Calculated properties

La3AgSiS7 [P63], -1% biaxial strain in the (0001) plane by PBE+D3(BJ) → mean electron mass 0.95 electron masses
Si2CO6 [C222] by DFT (PBEsol) → mean electron mass 0.54 electron masses
Sc₂O₃ [R3̄c], at a pressure of 4 GPa by DFT (PBE) → mean electron mass 1.67 electron masses
montroydite (HgO) [Pnma], +2.25% shear strain between [001] and [100] by PBE+D3 (remark: doubtful) → mean electron mass 1.26 electron masses
ordered In₀.₅Ga₀.₅Se [P3̄m1], (0001)-plane biaxial strain: -1.2% by PBE+D3(BJ) → mean electron mass 0.10 electron masses
Mo2S3Se [P3m1] by rVV10 → mean electron mass 0.68 electron masses
Pb2HfTiO6 [P4/mmm] by SCAN (remark: doubtful) → mean electron mass 0.79 electron masses
ordered Ba₀.₅Sr₀.₅ZrO₃ [Amm2], -0.5% axial strain in the [001] direction by DFT (PBEsol) → mean electron mass 0.51 electron masses
ScInO₃ [P3m1], at the lattice parameters of YScO₃ by LAK → mean electron mass 0.34 electron masses
Al₂Y₃InN₆ [Cm] by DFT (PBEsol) → mean electron mass 0.26 electron masses
ZnSn₅O₆ [Pmm2] by GLLB-SC → mean electron mass 0.43 electron masses
cubic Cs3Sb [Fm-3m], at 2 GPa by DFT (PBEsol) → mean electron mass 0.36 electron masses
Mg2ZnO3 [P-6m2], +1% biaxial strain in the (0001) plane, other dimensions held by DFT (PBE) → mean electron mass 0.29 electron masses
ordered BaZr₀.₅Ti₀.₅O₃ [Amm2], +3% (001) biaxial strain, out-of-plane dimension fixed by DFT (PBE) → mean electron mass 1.16 electron masses
Au₇InO₄ [C2/m] by DFT (PBE) (remark: doubtful: the gap is so narrow that the bands may be inverted) → mean electron mass 0.72 electron masses
ordered AlAs₀.₅Sb₀.₅ [R3m] by PBEsol+D3 → mean electron mass 0.10 electron masses
ordered In₀.₅Al₀.₅P₀.₂₅Sb₀.₇₅ [Pmm2] by DFT (PBE) (remark: doubtful: the gap is so narrow that the bands may be inverted) → mean electron mass 0.03 electron masses
Na₆AsPO₈ [P23], at a pressure of 7.5 GPa by DFT (r2SCAN) → mean electron mass 0.48 electron masses
CdPb₃SSe₃ [R3m] by mBJ → mean electron mass 0.20 electron masses
MgZn2S3 [Imm2] by LAK → mean electron mass 0.25 electron masses
RbLiS [P4/nmm] by DFT (PBEsol) → mean electron mass 0.32 electron masses
B₂PN [P4̄m2], (001)-plane biaxial strain: -1.6% by PBE+D3 → mean electron mass 0.27 electron masses
ZrSnO₃ [P4mm] by DFT (PBE) → mean electron mass 0.35 electron masses
GeSiO₃ [Amm2] by PW91 → mean electron mass 0.57 electron masses
Ti₂HfSr₃O₉ [Cmmm] by DFT (PBEsol) → mean electron mass 0.62 electron masses
ordered Sn₀.₇₅Ge₀.₂₅O [P2₁], (010)-plane biaxial strain: -3% by DFT (r2SCAN) → mean electron mass 0.33 electron masses
α-GeS, +2.4% (100) biaxial strain, out-of-plane dimension fixed by revPBE → mean electron mass 0.31 electron masses
CrRhK₆F₁₂ [R3̄m] by DFT (PBE) (remark: doubtful) → mean electron mass 6.79 electron masses
La2Si2O7 [Cmc21] by DFT (PBEsol) → mean electron mass 0.96 electron masses
Mg4GeSiO8 [P3m1] by revPBE → mean electron mass 0.41 electron masses
gamma-Zn₃P₂O₈, +2% axial strain in the [010] direction by DFT (PBEsol) → mean electron mass 0.43 electron masses
Al₃In₃P₂As₄ [Cm], (010)-plane biaxial strain: +1.6% by DFT (PBEsol) → mean electron mass 0.06 electron masses